{"formula": "NaBaAlF6", "sg": "No. 33", "xc": "r²SCAN", "average electron effective mass [mₑ]": 0.56}
{"formula": "KCu2InCl8", "sg": "No. 2", "xc": "r2SCAN+rVV10", "average electron effective mass [mₑ]": 14.00}
{"formula": "BaLa4Ti4O15", "sg": "P-3c1", "xc": "r²SCAN", "average electron effective mass [mₑ]": 2.90}
{"formula": "wurtz-kesterite Li2CoSnS4", "xc": "r²SCAN", "average electron effective mass [mₑ]": 3.30}
{"formula": "Sr2AcTaN4", "sg": "Pmn21", "xc": "r²SCAN", "average electron effective mass [mₑ]": 0.50}
{"formula": "C14H13N3O4S2", "sg": "No. 2", "xc": "r2SCAN+rVV10", "average electron effective mass [mₑ]": 3.60}
{"formula": "In2Se3", "sg": "No. 148", "measured": "In2Se3 (phase not stated): electron mass 0.24 m_e", "xc": "r2SCAN+rVV10", "average electron effective mass [mₑ]": 0.07}
{"formula": "FrY(BH4)4", "sg": "No. 88", "xc": "r²SCAN", "average electron effective mass [mₑ]": 2.20}
{"formula": "orthorhombic Ba2In2O5", "xc": "r²SCAN", "average electron effective mass [mₑ]": 0.29}
{"formula": "CsCuZnTe2", "sg": "Cmme", "xc": "r2SCAN+rVV10", "average electron effective mass [mₑ]": 0.41}
{"formula": "ZrNCl", "sg": "No. 166", "xc": "r2SCAN+rVV10", "average electron effective mass [mₑ]": 0.81}
{"formula": "K2CuPdF6", "sg": "I4/mmm", "xc": "r²SCAN", "average electron effective mass [mₑ]": 2.40}
{"formula": "PuSeF", "sg": "No. 11", "xc": "r²SCAN", "average electron effective mass [mₑ]": 6.30}
{"formula": "AgCu2SbS4", "sg": "I-42m", "xc": "HSE06+SOC", "average electron effective mass [mₑ]": 0.16}
{"formula": "Mn2NbV3O12", "sg": "No. 12", "xc": "r2SCAN+U", "average electron effective mass [mₑ]": 2.60}
{"formula": "Rb3ErY2Se6", "sg": "No. 12", "xc": "r2SCAN+rVV10", "average electron effective mass [mₑ]": 0.53}